Calculated properties

* Sc6PtSn2 (space group P-62m): r2SCAN ρλ product along the least favorable axis 61.5 ×10⁻¹⁶ Ω m², current spin polarization 15 %
* YRuIn2 (space group Cmcm): r2SCAN ρλ product along the least favorable axis 25.0 ×10⁻¹⁶ Ω m²
* Y3PdAl5 (space group P-62m): r2SCAN ρλ product along the least favorable axis 27.0 ×10⁻¹⁶ Ω m²
* ScTaFe2 (space group P4/mmm): r2SCAN ρλ product along the least favorable axis 41.1 ×10⁻¹⁶ Ω m²
* La2Mg6Si3 (space group P-62m): r2SCAN ρλ product along the least favorable axis 110 ×10⁻¹⁶ Ω m²
* Y2CuZn7 (space group P-4m2): r2SCAN ρλ product along the least favorable axis 13.3 ×10⁻¹⁶ Ω m²
* LaYCo (space group P21/m): r2SCAN ρλ product along the least favorable axis 29.0 ×10⁻¹⁶ Ω m²
* TiMnNi2Ir2Al2 (space group P-4m2): r2SCAN ρλ product along the least favorable axis 20.2 ×10⁻¹⁶ Ω m², current spin polarization 8 %
* NiRu2Pt2 (space group I4/mmm): r2SCAN ρλ product along the least favorable axis 10.9 ×10⁻¹⁶ Ω m², current spin polarization 10 %
* BaPt2Al3 (space group C2/m): r2SCAN ρλ product along the least favorable axis 45.3 ×10⁻¹⁶ Ω m²
* MgAg2In (space group P4/mmm): r2SCAN ρλ product along the least favorable axis 14.0 ×10⁻¹⁶ Ω m²
* HfZr3C2Te2 (space group P3m1): r2SCAN ρλ product along the least favorable axis 40.2 ×10⁻¹⁶ Ω m²
* SrMg12 (space group I4/mmm): r2SCAN ρλ product along the least favorable axis 21.4 ×10⁻¹⁶ Ω m²
* LaNiSiH (space group P4/nmm): r2SCAN ρλ product along the least favorable axis 25.7 ×10⁻¹⁶ Ω m²
* WRh5Zn4 (space group P4/mmm): r2SCAN ρλ product along the least favorable axis 14.8 ×10⁻¹⁶ Ω m²
* EuNiAl4Si2 (space group P4/mmm): r2SCAN ρλ product along the least favorable axis 30.1 ×10⁻¹⁶ Ω m², current spin polarization 6 %